formula	case	theory	remark	result
HfIr$_{3}$ (100) (Pm$\bar{3}$m)/Ba$_{3}$P$_{4}$ (010) (Fdd2) stack	-	r2SCAN+rVV10	-	shortest interatomic distance across the interface 2.26 Å; interface dipole potential 2.35 eV
gold (111) (Fm$\bar{3}$m)/lead selenide (111) (Fm$\bar{3}$m) stack	-	r2SCAN+rVV10	-	shortest interatomic distance across the interface 2.86 Å; interface dipole potential 1.07 eV
crystalline tantalum on a-ZrO$_{2}$	-	r²SCAN	a learned potential made the glass; this method failed its lab check	effective work function 3.583 eV
Fd-3m LaPt2(111) on P63/mmc BaNiO3(10-10)	-	r2SCAN+rVV10 with HSE06 band edges	this method failed a lab check: a barrier's change between two metals on one substrate	Schottky barrier Φ$_{n}$ 0.73 eV; Schottky barrier Φ$_{p}$ 2.46 eV
zinc germanium arsenide (110) (I$\bar{4}$2d)/InGaAs$_{2}$ (112) (P$\bar{4}$m2) [zincblende (110)] stack, lattice match 2	-	r2SCAN+rVV10 with dielectric-dependent hybrid r2SCAN band edges	not checked against measurements	barrier height for holes going from ZnGeAs$_{2}$ to InGaAs$_{2}$ 0.03 eV; barrier height for electrons going from InGaAs$_{2}$ to ZnGeAs$_{2}$ 0.42 eV
Ge substituting for Al, Ga or In at the In$_{0.5}$Al$_{0.5}$P/In$_{0.5}$Ga$_{0.5}$P(001) interface	at a coverage of 1.55 × 10¹⁴ atoms cm⁻²	HSE	-	energy at the In site in bulk In$_{0.5}$Ga$_{0.5}$P relative to the main interface site 0.00 eV; substitutional impurity energy on the indium site in the second atomic plane of In$_{0.5}$Ga$_{0.5}$P, referenced to the principal interface site 0.00 eV; energy change on moving the impurity from the main interface site to the In site in the first atomic layer of In$_{0.5}$Al$_{0.5}$P 0.01 eV; energy at the In site in bulk In$_{0.5}$Al$_{0.5}$P relative to the main interface site 0.01 eV
palladium (001) deposited on TaN-terminated ditantalum nitride ($\bar{1}$2$\bar{1}$1) (ε-Fe2N type)	-	r2SCAN+rVV10	this method failed its lab check	interfacial work of separation 4.61 J/m²; W$_{ad}$ (capped at 2γ_metal) 4.20 J/m²; contact angle 0 degrees
molybdenum sulfide selenide/MoSSe heterobilayer	-	HSE06 with r2SCAN's spin-orbit shift	-	calculated bandgap of MoSSe 1.938 eV; calculated bandgap of MoSeS 1.938 eV
CdZnTe$_{2}$ (100) (P$\bar{4}$m2) [zincblende (110)]/HgCdTe$_{2}$ (100) (P$\bar{4}$m2) [zincblende (110)] stack, lattice match 3	-	HSE	not checked against measurements	barrier height for holes going from CdZnTe$_{2}$ to HgCdTe$_{2}$ -0.13 eV; barrier height for electrons going from HgCdTe$_{2}$ to CdZnTe$_{2}$ 0.95 eV
silicon (001)–Sc$_{3}$Si$_{5}$ interface, with As segregation	-	r2SCAN with HSE06 band edges	this method failed its lab check	Schottky barrier Φ$_{n}$ 0.04 eV; Schottky barrier Φ$_{p}$ 1.08 eV
zirconium disilicide (010) (Cmcm)/Sr$_{3}$SiO (010) (Pnma) stack	-	r2SCAN+rVV10	-	shortest interatomic distance across the interface 1.69 Å; interface dipole potential 2.89 eV
Fm-3m Pt(110) on F-43m SiGe(110)	-	r2SCAN+rVV10	-	shortest interatomic distance across the interface 2.29 Å; interface dipole potential 0.27 eV
crystalline titanium carbide on a-HfO$_{2}$	-	r²SCAN	a learned potential made the glass	work function of the separated electrode 4.411 eV; unrelaxed work of adhesion 1.557 J/m²
zinc oxide (11$\bar{2}$0) (P6$_{3}$mc)/tantalum(V) nitride (110) (Cmcm) stack	-	r2SCAN+rVV10 with HSE06 band edges	-	barrier height for holes going from ZnO to Ta$_{3}$N$_{5}$ -0.71 eV; barrier height for electrons going from Ta$_{3}$N$_{5}$ to ZnO -0.42 eV
magnesium oxide (100) (Fm$\bar{3}$m)/silver indium telluride (001) (I$\bar{4}$2d) stack	-	r2SCAN+rVV10 with HSE06 band edges	-	barrier height for holes going from MgO to AgInTe$_{2}$ -0.78 eV; barrier height for electrons going from AgInTe$_{2}$ to MgO 5.12 eV
O in place of As or P at the interface of In0.5Ga0.5P on GaAs(001)	1.56×10¹⁴ per cm²	r²SCAN	-	energy at the As site in bulk GaAs relative to the main interface site 0.57 eV; relative energy ΔE (substituting for As in GaAs atomic layer 7, main interface site = 0) 0.57 eV; E(As site, GaAs atomic layer 3) − E(main interface site) 0.53 eV; energy change on moving the impurity from the main interface site to the As site in the first atomic layer of GaAs 0.23 eV; substitutional impurity energy on the phosphorus site in the second atomic plane of In$_{0.5}$Ga$_{0.5}$P, referenced to the principal interface site 0.00 eV; energy at the P site in bulk In$_{0.5}$Ga$_{0.5}$P relative to the main interface site 0.01 eV
lead selenide (110) (Fm$\bar{3}$m)/dysprosium oxide (110) (Ia$\bar{3}$) stack	-	r2SCAN+rVV10	-	interfacial work of separation 0.79 J/m²; shortest interatomic distance across the interface 2.25 Å; interface dipole potential 1.15 eV
B in place of Ge or Si at the interface of SiO2 on Si0.75Ge0.25(001)	1.66×10¹⁴ per cm²	r²SCAN	includes band bending; an idealized interface; this method failed its lab check	electron potential energy step due to the dopant, SiO$_{2}$ side minus Si$_{0.75}$Ge$_{0.25}$ side 0.49 eV
I41/a SrMoO4(001) on P-4m2 Si3Ge(110) [diamond structure (100)]	-	r2SCAN+rVV10	-	shortest interatomic distance across the interface 1.71 Å; interface dipole potential -1.43 eV
zirconium (0001) (P6$_{3}$/mmc)/tungsten carbide (11$\bar{2}$0) (P$\bar{6}$m2) stack	-	r2SCAN+rVV10	-	interfacial work of separation 4.96 J/m²; shortest interatomic distance across the interface 2.12 Å; interfacial contact potential -0.47 eV
Co$_{2}$AlSi$_{2}$ (11$\bar{2}$0) (P$\bar{3}$m1) contact on indium oxyfluoride (011) (Fddd)	-	r2SCAN+rVV10 with HSE06 band edges	this method failed a lab check: a barrier's change between two metals on one substrate	Schottky barrier Φ$_{n}$ -0.24 eV; Schottky barrier Φ$_{p}$ 3.38 eV
Pnma YFeO3(001) on I4mm BaSrTi2O6(100) [perovskite (110)]	-	r2SCAN+rVV10	-	interfacial work of separation 2.79 J/m²; shortest interatomic distance across the interface 1.96 Å; interface dipole potential 0.07 eV
tungsten mononitride (0001) (P$\bar{6}$m2)/molybdenum ditelluride (0001) (P6$_{3}$/mmc) stack	-	r2SCAN+rVV10	-	shortest interatomic distance across the interface 2.70 Å; interface dipole potential 1.06 eV
InAlP$_{2}$ (110)–V$_{3}$Pd interface	-	r2SCAN with HSE06 band edges	this method failed its lab check	Schottky barrier Φ$_{n}$ 0.93 eV; Schottky barrier Φ$_{p}$ 1.30 eV
germanium dioxide (10$\bar{1}$0) (P3$_{1}$21)/tungsten diselenide monolayer stack	-	r2SCAN+rVV10	this method missed its lab check	total (electronic + ionic) out-of-plane dielectric constant of the film 6.47
germanium (001)–yttrium interface	-	r²SCAN	-	γ$_{int}$ -3.29 J/m²
Mo0.25W0.75Te2 on PtTeSe	-	r2SCAN+rVV10 with HSE06 band edges	this method failed a lab check: barrier for holes	barrier height for holes going from PtTeSe to Mo$_{0.25}$W$_{0.75}$Te$_{2}$ -0.564 eV
crystalline Mo$_{3}$Zr on a-ZrO$_{2}$	-	r²SCAN	a learned potential made the glass; this method failed its lab check	effective work function 3.658 eV
bismuth (0001) deposited on B-terminated hafnium diboride (0001) (aluminium diboride type)	-	r2SCAN+rVV10	-	interfacial work of separation 1.47 J/m²; contact angle 0 degrees; interfacial distance 2.22 Å
CoAl(110) on C-ended WC(0001) (tungsten carbide structure)	-	r2SCAN+rVV10	-	interfacial work of separation 5.83 J/m²; W$_{ad}$ (capped at 2γ_metal) 5.35 J/m²; contact angle 0 degrees; interfacial distance 1.35 Å
platinum (001) deposited on titanium disilicide (111) (C54 structure)	-	r2SCAN+rVV10	-	interfacial distance 0.80 Å
AlGaN$_{2}$ (0001)–yttrium monosulfide interface	-	r2SCAN with HSE06 band edges	this method failed its lab check	Schottky barrier Φ$_{n}$ 1.50 eV; Schottky barrier Φ$_{p}$ 2.69 eV